Simulation summary

compound & system & theory & remark & change in apparent activation energy relative to the clean surface, both measured from the gas phase [eV] \\
\hline
reaction Rh(EtCp)(chd)* + H* → Rh(chd)* + EtCpH* on Rh(211) precovered with 11.2 H per nm² & 1.78 nm² cell, EtCpH: 1-ethylcyclopentadiene, chd: 1,3-cyclohexadiene & RPBE//rev-vdW-DF2 & the clean surface's value is doubtful; an earlier saddle may be higher; it binds differently on the clean surface; the clean surface's cell may differ in width & -1.18 \\
reaction Ru(CH2CHCHCH2)(PhEt)* + O* → Ru(PhEt)* + CH2CHCHCH2O* on Ru(0001) precovered with 7.5 O per nm² & 1.59 nm² cell, PhEt: ethylbenzene & optB88-vdW//rev-vdW-DF2 & the same calculation in rev-vdW-DF2 missed its lab check on clean surfaces' barriers; the barrier may be far too high, as the path may not begin at the reactant's lowest pose; the clean surface was searched harder than the layer; only an estimate, as no saddle converged; the clean surface's cell may differ in width; the clean surface's value is doubtful; it binds differently on the clean surface & 1.62 \\
dissociation of adsorbed CH$_{3}$OH into adsorbed CH$_{3}$O and H on Mo(321) with 2.4 preadsorbed Cp ligands per nm² & 1.67 nm² of surface per periodic cell & r²SCAN+rVV10//rev-vdW-DF2 & the same calculation in rev-vdW-DF2 missed its lab check on clean surfaces' barriers; the layer has a lower arrangement that the search missed; the clean surface's cell may differ in width & 0.35 \\
elementary step HCOOH* → CHOH* + O* on EtCp-covered Ir(111) (1.9 EtCp nm⁻²) & 1.61 nm² of surface per periodic cell & r²SCAN+rVV10//rev-vdW-DF2 & the same calculation in rev-vdW-DF2 missed its lab check on clean surfaces' barriers; it binds differently on the clean surface; the clean surface's cell may differ in width & -0.01 \\